Simulation summary

At the DD-r2SCAN level, Si on C's site next to a vacancy of C in 4H-SiC [P63mc] (in its lowest form at each charge) (remark: its two charges lie on unlike sites or axes; not checked against measurements) shows a transition level above valence band (+1/0) of 1.57 eV, a pressure coefficient of the transition level's height above the valence band (+1/0) of -3 meV/GPa and a pressure coefficient of the transition level's depth below the conduction band (+1/0) of 6 meV/GPa.
At the PBEsol on HSE06 geometries level, In(P) in zinc blende indium(III) phosphide (charge -1, spin 1/2, about Cs symmetry, nucleus: P with 4 In at 2.56 to 2.57 Å, 4.26 Å from the atom with the most spin, mean of 2 alike) (remark: the isotropic part lacks core polarization; in a test radical the isotropic part was over 25% off the all-electron value) shows an isotropic ³¹P hyperfine coupling a of 75.5 MHz and an axial ³¹P hyperfine coupling b (A∥ = a + 2b) of 19.9 MHz.
According to DFT (r2SCAN), a Si vacancy with N in place of C beside it near the interface of SiO2 on the polar faces of 4H-SiC (3.2 Å into the 4H-SiC from interface 1, the Si face, (0001), of 4H-SiC against SiO2) (remark: one site in one model; the same calculation in HSE06 missed its lab check) has a transition level above valence band of 4H-SiC (-1/-2) of 1.75 eV and a transition level above valence band of 4H-SiC (-2/-3) of 2.42 eV.
At the r2SCAN with semicore states level, an O atom (bonded to 2 Ga and 1 Zn at 1.81 to 1.97 Å) in amorphous mixed oxide of indium, gallium and zinc in the atomic proportions 1:1:2 (quenched sample no. 8, free of defects) (remark: such values missed their lab check; a learned potential made the glass) shows a quadrupole coupling C_Q of ¹⁷O of 4.83 MHz.
According to optB88-vdW//rev-vdW-DF2, SiH2I2* dissociation to SiHI2* + H* over F-precovered (15.4 nm⁻²), Si-terminated C54-TiSi2(111) (in-plane cell area 1.36 nm²) (remark: the same calculation in rev-vdW-DF2 missed its lab check on clean surfaces' barriers; the surface itself rearranges; the layer rearranges into a lower form than its reference; the layer has a lower arrangement that the search missed; counts from the reactant's rearranged layer; the top may be too high, as its layer is in a higher form than the reactant's; may include a further rebuilding of the surface) has an activation barrier from the adsorbed reactant of 1.31 eV.
According to DFT (r2SCAN), Al(Sc) in C-type scandia (at the 8a Wyckoff position with 6 O nearest neighbours, average distance 2.12 Å) has a distance from the Al atom to its nearest neighbour, O (charge +2) of 1.87 Å and a displacement of the Al atom from the lattice site (charge +2) of 0.18 Å.
According to rev-vdW-DF2, RhF6* scission to RhF5* + F* on Si-terminated RhSi (011) (MnP structure type, axis convention b < a < c) precovered by 7.6 Cl nm⁻² (in-plane cell area 1.58 nm²) (remark: this method missed its lab check on clean surfaces' barriers; the layer rearranges into a higher form than its reference, and a lower one may exist) has an energy of the transition state less that on the clean surface, both relative to the gas of 1.84 eV.
At the DD-PBE0 on HSE06 geometries level, Cr(Ti) in tetragonal STO [I4/mcm, tetragonal] (charge state 0, total spin 1, approximate point group C1) (remark: some of the distortion may be the host's own) shows a net spin on all the Cr atoms of 1.90 electrons, a net spin on all the O atoms of 0.06 electrons, a net spin on all the Sr atoms of 0.01 electrons and a net spin on all the Ti atoms of 0.03 electrons.